DFT results

intermetallic MgPdZn2 (P4/mmm) by r2SCAN -> DOS within ~0.2 eV of E_F 0.277 states/eV per atom, Fermi-surface average of v_F 11.43 10⁵ m/s, direction-averaged Drude plasma frequency 8.492 eV, unscreened plasma energy in the basal plane 8.879 eV, ħω_p,c 7.659 eV, bulk resistivity × MFP, directional mean 8.382 10⁻¹⁶ Ω m²
La2ZnSn (Pmm2) by WC -> DOS within ~0.2 eV of E_F 0.690 states/eV per atom, Fermi-surface average of v_F 2.822 10⁵ m/s
yttrium cobalt silicide (YCoSi2) (Cmcm) by rVV10 -> DOS within ~0.2 eV of E_F 0.524 states/eV per atom
intermetallic Cu7Sn (Fm-3m) by LDA -> DOS within ~0.2 eV of E_F 0.299 states/eV per atom